Computed values

Compound  Symmetry  Theory  Surface energy [J/m2]
SnOBr$_2$(001) surface  C2/m  r2SCAN+rVV10  0.1